Computed values

| compound | system | functional | average DOS within approximately ±0.4 eV of the Fermi level [states/eV per atom] |
|---|---|---|---|
| 211 MAX phase Ti2AlC | Ge at the Al position (GeAl), 12.5% Ge | PBE | 0.371 |